crystal; symmetry; functional; calculated band gap [eV]
Bi2InO3I3; Pmmn; r2SCAN+rVV10; 1.41